First-principles data

Q: What does DFT (r2SCAN) give for Si_i at the undissociated 60° dislocation core in elemental silicon (Si) (space group Fd-3m) (Burgers vector 1/2⟨110⟩, line along ⟨110⟩, glide plane (111), core structure: glide set, with a 5/7 ring and its core atoms paired along the line, one defect per 15.4 Å of line) (remark: this method missed its lab check)?
A: The binding energy to the dislocation (positive if they attract, Fermi level 0.21 eV above the valence band) is 1.86 eV and the binding energy to the dislocation (positive if they attract, Fermi level 0.34 eV above the valence band) is 2.12 eV.

Task: estimate the HSE06 on r2SCAN geometries result for substitutional Nb on the Si site at the C-core 30° Shockley partial in carborundum (SiC) (space group F-43m) (Burgers vector 1/6⟨112⟩, line along ⟨110⟩, glide plane (111), core structure: glide set, with its core atoms paired along the line, one defect per 12.3 Å of line) (remark: the same calculation in r2SCAN missed its lab check in Si).
Answer: binding energy to the dislocation (positive if they attract, charge +1) 0.94 eV

Q: What does HSE06 on r2SCAN geometries give for Ga-site Si at the Ga-core Frank partial dislocation of vacancy character in gallium monoarsenide (GaAs) (space group F-43m) (b = 1/3⟨111⟩, ξ = ⟨110⟩, SF plane (111), best core geometry from the search, supercell length 16.0 Å per defect along the line) (remark: the same calculation in r2SCAN missed its lab check in Si; includes the potential of a charged line, which depends on the cell)?
A: The binding energy to the dislocation (positive if they attract, Fermi level 0.1 eV above the valence band) is 0.56 eV and the binding energy to the dislocation (positive if they attract, Fermi level 1.22 eV above the valence band) is 1.18 eV.